Simulation summary

compound & symmetry & case & method & remark & result \\
\hline
rhombohedral MgVN2 & R-3m & opposite spins on successive (10-11) layers & DFT-PBEsol & - & density of states within about 0.4 eV of the Fermi level 0.488 states/eV per atom; largest spin moment on one atom 0.000 μB; energy relative to the ferromagnetic start -0.06 meV per V atom \\
Al3B3N4Sb2 & P3m1 & - & DFT (LDA) & doubtful: the average over energy may be far from the value at the Fermi level itself, and can even change the other way & density of states within about 0.4 eV of the Fermi level 0.136 states/eV per atom \\
rhombohedral Mg2ScWO6 & R3 & R3 ordered phase, 100% dissimilar pairs & DFT (r2SCAN) & - & density of states within about 0.4 eV of the Fermi level 0.558 states/eV per atom \\
cubic AuSnSb & P213 & - & DFT-PBEsol & - & density of states within about 0.4 eV of the Fermi level 0.411 states/eV per atom \\